DFT results

Calculations on holes in Sr2SiS4 in P21/m with HSE06 with spin–orbit coupling yield a Seebeck coefficient α for a doping density of 1e+18/cm³ at 600 K of 677 uV/K, a Seebeck coefficient α for a doping density of 1e+19/cm³ at 600 K of 479 uV/K, a Seebeck coefficient α for a doping density of 1e+20/cm³ at 600 K of 283 uV/K and a Seebeck coefficient α for a doping density of 1e+21/cm³ at 600 K of 110 uV/K.